First-principles data

When the reaction MoO(acac)2(OH)* → MoO2(acac)2* + H* on Mo(111) (acac: acetylacetonate) is calculated with harmonic transition-state theory on RPBE//rev-vdW-DF2 (remark: the barrier may be far too high, as the path may not begin at the reactant's lowest pose), the lg(k_rev/s⁻¹) at 300 °C, site-normalised, unit coverages is 0.4.
When bond cleavage in HCHO* yielding HCO* and H* on the (0001) facet of Ru after preadsorption of 1.9 C5H4Et per nm² (supercell area of 1.59 nm²) is calculated with harmonic transition-state theory on RPBE//rev-vdW-DF2 (remark: an adsorbed state may be short-lived), the lg(k_rev/s⁻¹) at 300 °C, site-normalised, unit coverages is 9.9.
We ran harmonic transition-state theory on optB88-vdW//rev-vdW-DF2 on I transfer from adsorbed SiFI₃ to the Ni/Si-terminated NiSi(010) surface (unit cell with b < a < c) to give SiFI₂* and I* (remark: the same calculation in rev-vdW-DF2 missed its lab check on barriers; it probably has a faster way to split; no saddle, as the path falls straight to the products; a reactant or product has no intact minimum) and found that its lg(k_rev/s⁻¹) at 300 °C, site-normalised, unit coverages is 3.7.
When bond cleavage in HCOOH* yielding HCOO* and H* on the (111) facet of Ir after preadsorption of 1.2 C5H4Et per nm² (supercell area of 1.61 nm²) is calculated with harmonic transition-state theory on RPBE//rev-vdW-DF2, the lg(k_rev/s⁻¹) at 300 °C, site-normalised, unit coverages is 8.7.